Calculated properties

compound	system	theory	remark	q for all E<sub>F</sub> within the Ge band gap [e]
V_O near the GeO<sub>2</sub>/Ge(111) interface	z = 0.6 Å into a-GeO<sub>2</sub> (z = 0 at interface 1), bonding neighbors: 2 Ge	r²SCAN	one site in one model; shallow levels aren't counted	0.00